Task: estimate the DFT-PBEsol result for O atoms randomly occupying interstitial sites in TiSi$_{2}$ in #63 (6.1 defects per 100 lattice sites).
Answer: typical d$_{NN}$(O–O) 3.69 Å, typical shortest O–Ti distance for each O atom 2.05 Å, typical shortest O–Si distance for each O atom 1.67 Å, typical d$_{NN}$(Ti–Ti) 3.31 Å, typical shortest Ti–Si distance for each Ti atom 2.52 Å and typical d$_{NN}$(Si–Si) 2.51 Å

Q: What does rev-vdW-DF2 give for a (001)-oriented surface of VAl$_{3}$ in #139 (outer planes as cut: Al2/AlV/Al2/AlV at depths of 0.0/2.1/4.1/6.2 Å, axes: 3.8 × 3.8 × 8.3 Å) (remark: not checked against measurements)?
A: The E$_{vac}$ − E$_{F}$ is 4.38 eV.

Task: estimate the a collision-limit estimate on PBE0-D3(BJ) result for the gas-phase reaction CoCp(chd) → Co(chd) + Cp (chd: 1,3-cyclohexadiene) (remark: not checked against measurements; a ground state's spin is unsure).
Answer: upper limit of log10 k∞ (k∞ in s⁻¹) at 200 °C -22.2, upper limit of log10 k∞ (k∞ in s⁻¹) at 300 °C -14.6 and upper limit of log10 k∞ (k∞ in s⁻¹) at 400 °C -9.3

Q: What does a collision-limit estimate on r2SCAN-D4//PBE0-D3(BJ) give for the gas-phase reaction IrCp(CO)2 → Ir(CO)2 + Cp (remark: not checked against measurements; spin-orbit coupling is treated only roughly)?
A: The upper limit of log10 k∞ (k∞ in s⁻¹) at 200 °C is -23.3, the upper limit of log10 k∞ (k∞ in s⁻¹) at 300 °C is -15.9 and the upper limit of log10 k∞ (k∞ in s⁻¹) at 400 °C is -10.7.

Q: What does r2SCAN+rVV10 on rev-vdW-DF2 geometries give for an ordered monolayer of the phosphonic acid C12H11O3P (R-PO(OH)2 → RPO3H* + H*, R = biphenyl-4-yl, H* on a surface anion) on bare monoclinic WO3(001) (remark: this kind of calculation missed its lab check; at one density or more, protons moved, so the layer isn't quite the equation's product)?
A: The energetically most favourable coverage on a per-molecule basis, of 1.84 and 3.69 is 3.69 molecules/nm².

Task: estimate the harmonic transition-state theory on r2SCAN+rVV10//rev-vdW-DF2 result for SiHCl$_{2}$* → SiCl$_{2}$* + H* on Mo(321) (remark: the same calculation in rev-vdW-DF2 missed its lab check on barriers; a reactant or product has no intact minimum; further bonds break past the saddle).
Answer: log10 k$_{f}$(200 °C) in s⁻¹ 12.4, log10 k$_{f}$(300 °C) in s⁻¹ 12.6 and log10 k$_{f}$(400 °C) in s⁻¹ 12.7

Q: What does DFT-r2SCAN give for an O atom (neighbours Zn at 1.96 Å (which has 4 O), Zn at 2.03 Å (4 O), In at 2.19 Å (6 O), In at 2.23 Å (6 O); 2.58 Å from the defect) at an O vacancy (charge +2; the missing O was bonded to 1 Ga and 2 Zn; nearest metals Zn at 2.2 Å, Ga at 2.5 Å, Zn at 2.8 Å, Ga at 3.1 Å and Ga at 3.5 Å) in amorphous InGaZnO4 (remark: such values missed their lab check; a learned potential made the glass)?
A: The oxygen-17 quadrupolar coupling C_Q is 2.30 MHz and the quadrupole asymmetry parameter η is 0.82.

Task: estimate the ωB97M-V//ωB97X-D3(BJ) result for gaseous WOI⁺ (cation of: iodooxotungsten).
Answer: multiplicity of the electronic ground state 3

Task: estimate the PBE0-D3(BJ)//ωB97X-D3(BJ) result for the gas-phase dissociative electron attachment e⁻ + SnH2(OMe)2 → SnH2(OMe) + OCH3⁻ (remark: not checked against measurements).
Answer: thermodynamic energy threshold E$_{thr}$ at 0 K 1.75 eV

Q: What does DFT-HSE06 give for N on O's site in amorphous In-Ga oxide (In:Ga = 3:1) (at an O site originally bonded to Ga at 1.95 Å, In at 2.14 Å, In at 2.26 Å, In at 2.45 Å) (remark: a learned potential made the glass; not checked against measurements, and a related check on crystals missed; one site in one model)?
A: The O vacancy filling energy relative to ½N$_{2}$ (q = 0 empty, q = -1 filled, E$_{F}$ at the CBM, negative if exothermic) is 0.69 eV and the O vacancy filling energy relative to ½N$_{2}$ (q = +2 empty, q = -1 filled, E$_{F}$ at the CBM, negative if exothermic) is 1.10 eV.

Q: What does r2SCAN+rVV10 on rescaled PBEsol geometries give for the A step (close-packed, with a square microfacet) on the N-ended (111) surface of TiN in Fm-3m (unreconstructed, one layer high, from the vicinal (113) surface with terraces 4.3 Å wide, second lowest-energy edge termination in PBEsol at midway chemical potentials, whose least coordinated atom is Ti with 3 neighbours, with 1.3 fewer N atoms per period than the crystal and its terraces would have) (remark: run without spin, though a magnetic state lies lower; such dipoles came out smaller than the few measured ones)?
A: The electric dipole moment of one repeat length of step (positive for work function change ΔΦ < 0) is 1.458 D.

Q: What does PBEsol on HSE06 geometries give for the point defect Ge$_{\mathrm{i}}$ in Si (charge +1, spin 1/2, about C3v symmetry, nucleus: Si with 4 Si at 2.35 to 2.41 Å, 2.97 Å from the atom with the most spin, mean of 3 alike) (remark: this charge is never the stable one; probably depends on the cell's size)?
A: The local spin population from Voronoi analysis is 0.017 electrons.

Q: What does transition-state theory on rev-vdW-DF2//r2SCAN+rVV10 (no better than guessing on published processes) give for the initial uptake of HfCl4 after the inhibitor pyridine (100 Pa; a full layer wherever it stays) on pristine TiN(100) against an amorphous SiO$_{2}$ surface carrying 4.1 OH groups per nm² (at 10 Pa precursor) (remark: this method missed its lab check on sticking probabilities; first steps on ideal surfaces, not a film's selectivity; one patch of a glass that a learned potential made; the slab has a lower form; this approach missed its lab check on selectivity; uptake on TiN(100) is rough)?
A: The log₁₀ of the uptake-rate ratio of TiN(100) to SiO$_{2}$ at 150 °C is -23.5.

Task: estimate the LAK on r2SCAN geometries result for an In atom (bonded to 6 O; 2.82 Å from the defect) at interstitial H (charge -1; as a hydroxyl; nearest metals Zn at 2.6 Å, In at 2.7 Å, In at 2.8 Å, Zn at 2.9 Å and In at 3.1 Å) in amorphous In-Zn-O with In:Zn = 2:1 (remark: such values missed their lab check, which had only other elements; a learned potential made the glass; it may ionize in a larger cell; metals trap two of the electrons, and in HSE06 such forms are almost never as stable as charge +1; the sign means little, as η is near 1).
Answer: ¹¹⁵In C_Q 183 MHz

Q: What does ωB97M-V/SMD//B3LYP-D4 with no outer waters give for aqueous [In(C2H3N3)(OH)(H2O)4]²⁺ (octahedral, singlet, ligand bound by 1 ring N, protonated at ring N; ligand, in any protonation state: 1,2,3-triazole)?
A: The Wiberg bond order of the In–N(ring) bond is 0.36, the In–hydroxido Wiberg BO is 0.61 and the In–OH2 Wiberg bond index is 0.28.

Q: What does RPBE ΔSCF on r2SCAN+rVV10 geometries give for a surface Rh atom (bonded to 9 Rh, and to N and Si of the adsorbate; 0.1 Å above the adsorbate-free surface's top heavy atom) beside reacted SiH2(NMe2)2 (split into C4H12N2Si (on Rh) and 2 × H (on Rh)) on bare Rh(111) slab (surface coverage 1.01 nm⁻²) (remark: its lab check passed, but had no case like this; other products may be lower)?
A: The Rh 3d5/2 core-level binding energy (CLBE, Fermi-level reference, aligned to one measured peak) is 307.17 eV and the Rh 3d5/2 BE shift from the substrate signal is -0.05 eV.

Q: What does PBEsol + Boltzmann transport with electron-phonon scattering give for Li2PdSb in F-43m (remark: the same calculation in r2SCAN missed its lab check)?
A: The phonon-limited electrical resistivity at 295 K is 13.1 uOhm cm and the electron mean free path λ at 295 K, from the ρλ product and the phonon-limited resistivity is 8.80 nm.

Q: What does HSE06 ΔSCF on r2SCAN+rVV10 geometries give for a B atom (bonded to 3 F, and to O of the surface) of intact adsorbed BF3 on ($\bar{1}$11)-oriented monoclinic HfO$_{2}$ after surface hydroxylation (2.3 × 10¹⁴ terminal and 2.3 × 10¹⁴ bridging OH groups/cm²) (surface coverage 0.76 nm⁻²) (remark: not checked against measurements)?
A: The boron 1s core-electron binding energy shift (ΔCEBE) from B bonded to 3 F in gaseous BF$_{3}$ is -3.42 eV.

Task: estimate the scalar-relativistic ωB97M-V result for an isolated pair of neutral In and Pt atoms (lowest electronic state found, spin-unrestricted) (remark: unlike r2SCAN's).
Answer: net number of unpaired electrons at 0.5 Å 3

Task: estimate the rev-vdW-DF2 result for a single Al adatom on uncoated RuAl(110).
Answer: shortest interatomic distance to Ru at the equilibrium adsorption site (lowest in energy) 2.41 Å, height h at the preferred adsorption site, above the top atom of the clean surface 1.86 Å, Bader charge in the most favourable adsorption site 0.94 e and adatom local spin magnetic moment, magnitude, by Hirshfeld analysis at the energetically most favorable site 0.00 μB

Task: estimate the DFT-r2SCAN result for interstitial O in non-crystalline In-Zn oxide of metal ratio In:Zn = 1:2 (defect charge -1, one O–Zn bond (1.87 Å) and two O–In bonds (2.11, 2.27 Å)) (remark: a learned potential made the glass; a lower form of another sort isn't counted).
Answer: Bader effective charge of that O -1.03 e

Task: estimate the DFT-r2SCAN result for a Zn atom (neighbours O at 1.95, 1.96, 2.00 and 2.08 Å; nearest metal Zn at 2.97 Å; 2.32 Å from the defect) at interstitial H (charge +1; as a hydroxyl; nearest metals Zn at 2.3 Å, Zn at 2.3 Å, In at 2.6 Å, In at 2.9 Å and In at 3.0 Å) in amorphous mixed oxide of indium, gallium and zinc in the atomic proportions 3:1:2 (remark: not checked against measurements; a learned potential made the glass; without the cell's charged background, about 0.2 eV higher per unit of positive charge; with the core hole its sign may differ).
Answer: initial-state Zn 1s core-level binding energy shift relative to the Zn average in the defect-free film 0.45 eV and Zn 1s binding energy shift in the initial-state approximation, relative to the same atom without the defect 0.43 eV

Task: estimate the transition-state theory on rev-vdW-DF2//r2SCAN+rVV10 result for Mo(CO)6 adsorbed on a full inhibitor layer of butyl(dimethylamino)dimethylsilane (bound by SiMe2(nBu)(NMe2) + H* → SiC6H15* + C2H7N; 2.7 per nm²) on amorphous Al2O3 with 7.2 OH per nm² (1.11 nm² cell, gas at 10 Pa) (remark: not checked against measurements; one patch of a glass that a learned potential made; the slab has a lower form; with estimated vibrations).
Answer: lg θ$_{eq}$ for molecular adsorption at 250 °C, with no reactions considered -9.6

Task: estimate the CCSD(T)//ωB97X-D3(BJ) result for the gas-phase dissociation norbornadiene → C7H7 (SMILES C1=CC2C=C[C]1C2) + H (parent molecule: bicyclo[2.2.1]hepta-2,5-diene) (remark: not checked against measurements).
Answer: 0 K bond dissociation energy 4.65 eV